{"compound": "AcLaTl2S4", "space_group": "P2/m, #10", "method": "PBEsol", "K0 [GPa]": 44}
{"compound": "NbCr2", "space_group": "Fd-3m", "system": "on the lattice of VCr2", "method": "MS2", "density of states within about 0.2 eV of the Fermi energy [states/eV per atom]": 1.004, "maximum spin magnetic moment on a single atom [μB]": 0.000}
{"compound": "Li2B", "space_group": "R-3m, #166", "method": "r2SCAN", "intrinsic resistivity at 300 K [micro-ohm cm]": 12}
{"compound": "BaSr2MgO", "space_group": "P4/mmm", "method": "r2SCAN", "density of states within about 0.4 eV of the Fermi energy [states/eV per atom]": 0.644, "highest zone-center phonon frequency of the computed cell [cm⁻¹]": 205.2}
{"compound": "K2SnWO6", "space_group": "Fm-3m, #225", "method": "PBEsol", "cell volume per atom [A^3/atom]": 13}
{"compound": "Ga3NPAs", "space_group": "P3m1", "system": "at 15 GPa", "method": "PBEsol", "remark": "doubtful", "intrinsic resistivity at 300 K [micro-ohm cm]": 69}
{"compound": "In3BN2P2", "space_group": "Pm", "method": "PET-OMat-S (machine-learned potential)", "formation energy from the elements [eV atom⁻¹]": 0.0}
{"compound": "NbW4Mo", "space_group": "C2/m", "system": "at 4 GPa", "method": "r2SCAN", "remark": "without LO-TO splitting", "highest-frequency Γ mode without LO–TO splitting [cm⁻¹]": 279}
{"compound": "TaOsRh2", "space_group": "P4/mmm, #123", "method": "MACE-MPA-0 (machine-learned potential)", "cell volume per atom [A^3/atom]": 15}
{"compound": "ZnPd3Cu4", "space_group": "Im-3m, #229", "method": "r2SCAN", "cell volume per atom [A^3/atom]": 13}
{"compound": "KNa2P", "space_group": "Fm-3m, #225", "method": "SevenNet-l3i5+D3(BJ) (machine-learned potential)", "GH [GPa]": 16.57, "aggregate Young's modulus Y (VRH) [GPa]": 41.40, "C11 [GPa]": 45.78, "C12 [GPa]": 18.37, "C44 [GPa]": 18.81, "VRH Poisson's ratio": 0.249}
{"compound": "Sr3MgAg2", "space_group": "P4/mmm", "method": "AM05", "density of states within about 0.4 eV of the Fermi energy [states/eV per atom]": 0.787}